Simulation summary

low-density non-crystalline InGaZnO<sub>4</sub> (mass density 4.75 g/cm³), O atom (bonded to 2 In, 1 Ga and 1 Zn; to 1 In, 1 Ga and 1 Zn without the defect; 2.98 Å from the defect) at an O vacancy (charge +2; the missing O was bonded to 1 In and 1 Ga; nearest metals In at 2.4 Å, Ga at 2.5 Å, In at 3.0 Å, Ga at 3.3 Å and Zn at 3.3 Å) / HSE06 on r²SCAN geometries (remark: such values missed their lab check; a learned potential made the glass; includes a lasting rearrangement of the glass) / ¹⁷O C_Q: -2.31 MHz